Simulation summary

1. SrZnSi (strontium zinc silicide) (P63/mmc, no. 194): LDA bulk modulus 61 GPa
2. ZrTaGa4 intermetallic (C2/m, no. 12): r2SCAN bulk modulus 127 GPa
3. GaAlS3 (R3m): r2SCAN+rVV10 bulk modulus 47 GPa
4. AlMn8Si7N16 (P-4, no. 81): r2SCAN bulk modulus 190 GPa